r2SCAN run on a-InGaZnO4 (low density, 5.24 g/cc), Zn atom (bonded to 4 O; to 3 O without the defect; 3.98 Å from the defect) at interstitial H (charge -1; as a hydroxyl; nearest metals Zn at 2.4 Å, Zn at 2.5 Å, Zn at 2.6 Å, In at 3.1 Å and Ga at 3.3 Å) (remark: such values missed their lab check; a learned potential made the glass; metals trap two of the electrons, and in HSE06 such forms are almost never as stable as charge +1; includes a lasting rearrangement of the glass) finished: ⁶⁷Zn NQCC (C_Q) = -30.4 MHz, EFG asymmetry parameter η = 0.47